First-principles data

Formula	Symmetry	System	Method	Remark	Formation energy [eV]
Mg2TiGeO6	R3	V(Mg)⁰ defect (site 2 of 2), 40-atom cell, from the pure elements	r2SCAN	doubtful: it includes the strain energy of another functional's geometry	9.5